[PBEsol on HSE06 geometries] alpha-aluminium oxide, carbon-on-aluminum substitution, charge 0, spin 1/2, about C3 symmetry, nucleus: Al with 6 O at 1.83 to 1.97 Å, 2.95 Å from the atom with the most spin, mean of 3 alike (remark: the isotropic part lacks core polarization): isotropic ²⁷Al hyperfine coupling a = 7.68 MHz, axial ²⁷Al hyperfine coupling b (A∥ = a + 2b) = 0.99 MHz
[ωB97M-V//ωB97X-D3(BJ)] reaction SnF₂Br₂(g) + e⁻ → SnF₂Br⁻(g) + Br(g) (remark: not checked against measurements): thermochemical threshold energy at 0 K = -1.15 eV
[HSE06 (partly with r2SCAN force constants) + T-matrix and Boltzmann transport] aluminum nitride (AlN), germanium-on-aluminum substitution, charge +1, no free-carrier scattering, averaged over directions (remark: the same calculation in r2SCAN missed its lab check on dopants that give free carriers; the defect's scattering is probably a little low): threshold defect concentration (lowering the lattice thermal conductivity at 300 K by 10%) = 9.1e+18 cm⁻³, threshold defect concentration (lowering the lattice thermal conductivity at 300 K by 50%) = 1.4e+20 cm⁻³
[transition-state theory on HSE06-D3(BJ)//r2SCAN+rVV10] methylated amorphous SiO2 (a model of SiOCH), with 2.8 Si-CH3 and 1.4 OH per nm², reaction Ru(chd)(CO)3 → Ru(chd)(CO)2* + CO (Ru(chd)(CO)3 = tricarbonyl(1,3-cyclohexadiene)ruthenium), 1.45 nm² cell, gas at 10 Pa (remark: r2SCAN+rVV10 missed its lab check on sticking probabilities; one patch of a glass that a learned potential made; the slab may have a lower form; with estimated vibrations): Arrhenius activation energy of the reaction from the adsorbed state (250 °C) = 1.64 eV, log10 of the rate constant of the reaction from the adsorbed state in s⁻¹ (250 °C) = -2.8, log10 of the reverse rate constant in s⁻¹ (250 °C) = 9.0, log10 of the reaction probability per collision (250 °C) = -15.1